Computed values

Zr₂TiCu in P4/mmm, #123 / AM05 / energy of formation: -0.07 eV/atom
ErPdCu4 in F-43m / DFT-r2SCAN / density of states within about 0.2 eV of the Fermi level: 1.682 states/eV per atom / spin polarisation near the Fermi level: -66.26 % / largest spin moment on one atom: 2.782 μB
Mo₃AlGa₂Sb₃ in Fmm2, #42, -0.8% isotropic strain within the (100) plane / HISS / volume: 16.4 Å³/atom
ZrNi₂P₂ in I4/mmm, #139, (100) biaxial strain, ε∥ = +1%, ε⊥ = 0 / CHGNet 0.3.0 (machine-learned potential) / lowest optical phonon at the zone centre (negative if imaginary): -49.17 cm⁻¹
NbVWSi6 in Fmm2 / DFT-PBEsol / elastic Debye temperature: 666.4 K
MgBi2O6 in P42/mnm, +3% uniaxial strain along [001], other dimensions held / N12 / lowest optical phonon at the zone centre (negative if imaginary): 53.07 cm⁻¹
BaTiNb₂O₈ in P3̄m1, #164 / r2SCAN+rVV10 (remark: doubtful) / hole mass (harmonic mean over directions): 3.700 m_e
Gd₅AsSb₄ in I4/mmm, #139, lattice fixed to that of Y₅AsSb₄ / PBEsol+U / net moment: 3.51 μB/atom
SrPbF6 in R-3, on the lattice of BaPbF6 / DFT-PBEsol (remark: without LO-TO splitting) / top optical phonon: 491 cm-1
MgTiF₆ in C2/m, #12 / DD-RSH-CAM / computed band gap: 11.77 eV
Ta₄NbW in C2/m, #12, -0.8% isotropic strain within the (010) plane / DFT-PBEsol (remark: without LO-TO splitting) / top optical phonon: 214 cm-1
Cd₂SnO₄ in Pbam, #55, [001]–[010] shear strain: +1.2% / DFT-r2SCAN (remark: without LO-TO splitting) / top optical phonon: 611 cm-1